Simulation summary

crystal & space group & case & theory & remark & result \\
\hline
Ga4Cu2Fe & I4/mmm & (100) in-plane biaxial strain of -3% & MACE-MPA-0 (machine-learned potential) & - & total energy per atom referenced to zero strain 18.24 meV atom⁻¹; mean in-plane stress σ∥ (positive = tensile) -7.193 GPa \\
Ga2AlBP4 & P3m1 & -1.5% biaxial strain in the (10-10) plane & GFN1-xTB (tight binding) & - & total energy per atom referenced to zero strain 4.333 meV atom⁻¹; mean in-plane stress σ∥ (positive = tensile) -2.316 GPa \\
YLi2RbCl6 & R-3 & shear strain of +1.8% between the [0001] and [1-100] directions & PBEsol & - & total energy per atom referenced to zero strain 0.156 meV atom⁻¹; shear stress component 0.098 GPa \\
AuAsO2 & P21/m & +0.8% biaxial strain in the (001) plane & PBEsol & - & total energy per atom referenced to zero strain 0.366 meV atom⁻¹; mean in-plane stress σ∥ (positive = tensile) 0.472 GPa \\
TiSi3C4 & Amm2 & (001) in-plane biaxial strain of -2% & PET-OMat-S (machine-learned potential) & - & total energy per atom referenced to zero strain 9.333 meV atom⁻¹; mean in-plane stress σ∥ (positive = tensile) -6.797 GPa \\
2H-SnS2 & P-3m1 & shear strain of +1.5% between the [0001] and [11-20] directions & PET-OMAD-S+D3(BJ) (machine-learned potential) & doubtful: it relaxed to a cell whose proportions differ from the given one's by over 8% & total energy per atom referenced to zero strain 0.243 meV atom⁻¹; shear stress component 0.242 GPa \\
OsCsF6 & R-3 & under uniaxial strain of -1.5% in the [1-100] direction & PET-OMat-S (machine-learned potential) & - & total energy per atom referenced to zero strain -0.004 meV atom⁻¹; axial stress under uniaxial loading (tensile positive) -0.005 GPa \\
Ca2AuGa3 & Cm & -1.6% uniaxial strain along [001] & MACE-MPA-0 (machine-learned potential) & - & total energy per atom referenced to zero strain 1.088 meV atom⁻¹; axial stress under uniaxial loading (tensile positive) -1.008 GPa \\
LuY3B4 & Cm & (001) in-plane biaxial strain of +0.8% & MACE-MPA-0 (machine-learned potential) & - & total energy per atom referenced to zero strain 1.547 meV atom⁻¹; mean in-plane stress σ∥ (positive = tensile) 1.696 GPa \\
TiAuGa & F-43m & -3.6% biaxial strain in the (001) plane & MACE-MPA-0 (machine-learned potential) & - & total energy per atom referenced to zero strain 8.513 meV atom⁻¹; mean in-plane stress σ∥ (positive = tensile) -1.818 GPa \\
Hg5Se2Te3 & R3m & +1.5% uniaxial deformation along [1-100], cell otherwise fixed & PBEsol & - & total energy per atom referenced to zero strain 1.424 meV atom⁻¹; axial stress under uniaxial loading (tensile positive) 0.960 GPa \\
ZnNiNa2O4 & P2/m & under uniaxial strain of -1.2% in the [100] direction & HISS & - & total energy per atom referenced to zero strain 1.071 meV atom⁻¹; axial stress under uniaxial loading (tensile positive) -2.776 GPa \\
SnSi3Ge6 & Cm & shear strain of +1.12% between the [010] and [100] directions & GFN1-xTB (tight binding) & - & total energy per atom referenced to zero strain 0.258 meV atom⁻¹; shear stress component 0.304 GPa \\
CdPbNa2Cl6 & R3 & +1.5% uniaxial deformation along [1-100], cell otherwise fixed & r²SCAN & - & total energy per atom referenced to zero strain 0.746 meV atom⁻¹; axial stress under uniaxial loading (tensile positive) 0.596 GPa \\
RbAsCl3F & P1 & (001) in-plane biaxial strain of -1.5% & PBEsol & - & total energy per atom referenced to zero strain 0.576 meV atom⁻¹; mean in-plane stress σ∥ (positive = tensile) -0.210 GPa \\
trigonal Se & P3121 & -1% biaxial strain in the (10-10) plane & r2SCAN+D4 & - & total energy per atom referenced to zero strain 0.801 meV atom⁻¹; mean in-plane stress σ∥ (positive = tensile) -0.450 GPa \\